NaBa2AgBr6 (R3), under 0.5 GPa pressure | DFT (r2SCAN) | change in volume -3.054 %
ScInW2O8 (P-3m1), under 4 GPa pressure | DFT (r2SCAN) | change in volume -8.271 %
RbK2ReO4 (I-4), at 5 GPa | DFT (r2SCAN) | change in volume -11.64 %
LiZn2ScSe4 (I-42m), under 1.5 GPa pressure | DFT (r2SCAN) | change in volume -2.872 %
Hg3SSe2 (P3m1), under 2 GPa pressure | DFT (r2SCAN) | change in volume -3.461 %
Al2BAs3 (P3m1), under 4.5 GPa pressure | DFT (r2SCAN) | change in volume -4.692 %
Pb4SSe2Te (R3m), under 1.5 GPa pressure | hybrid DFT (HSE06) | change in volume -2.788 %
HfSe2 (R-3m), under 1 GPa pressure | HSE06+D3 | change in volume -4.138 %
GaAlN2 (R3m), at 2 GPa | DFT (r2SCAN) | change in volume -0.953 %
NaLuO2 (P63/mmc), under 4 GPa pressure | DFT (r2SCAN) | change in volume -3.802 %
YAgO2 (P63/mmc), at 16 GPa | DFT (r2SCAN) | change in volume -10.65 %
In6N3PAs2 (P31m), under 2 GPa pressure | DFT (r2SCAN) | change in volume -2.275 %